Calculated properties

LAK run on SnPb4Se2Te3 [Imm2], biaxially strained by +4.5% in the (010) plane finished: theoretical band gap Eg = 1.10 eV
M08-SO run on Li2RbCsSiO4 [P-1] finished: theoretical band gap Eg = 8.23 eV
WC run on IrCoPb2 [P4/mmm] finished: theoretical band gap Eg = 0.00 eV
revTPSS run on Rb2CsAsO4 [I-42m] finished: theoretical band gap Eg = 3.60 eV